First-principles data

| compound | symmetry | system | functional | result |
|---|---|---|---|---|
| Al2SrZn2 | I4/mmm, tetragonal | - | r2SCAN+rVV10, from the optical spectrum | plasma frequency ωp of the free electrons 6.04 eV |
| Cl2NScTi | P3m1, trigonal | - | r2SCAN+rVV10 | theoretical bandgap 0.00 eV |
| FO5Ti2Y | Pmc21, orthorhombic | - | r2SCAN | average volume per atom 12.2 Å³/atom |
| BaIS2Sb | Cmcm, orthorhombic | - | an independent-particle absorption spectrum (r2SCAN, shifted to HSE06's gap) | photon energy at α = 1 × 10⁴ cm⁻¹ 2.36 eV; independent-particle electronic dielectric constant 5.75; polarization anisotropy of the absorption onset 0.30 eV; theoretical energy of the absorption threshold above the fundamental gap 0.42 eV |
| GeNaP | P63mc, hexagonal | temperature: 300 | Boltzmann equation in PET-OMAD (on a structure that the potential relaxed and DFT didn't) | phonon mean free path at which the normalized cumulative κL reaches 0.5 (BTE with an MLFF, T = 300 K) 22.8 nm |
| Cs2F6PbSr | Pc, monoclinic | - | r2SCAN | average volume per atom 21.8 Å³/atom |
| AsRbS2 | Cc, monoclinic | - | r2SCAN | theoretical lowest direct bandgap 2.28 eV |
| Co3ZnN | Pm-3m | - | phonons alone in PBEsol, with the spins held in order, at 300 K | phonon-limited electrical resistivity at 300 K 38.04 μΩ·cm; electron mean free path due to electron-phonon scattering at 300 K 2.8 nm |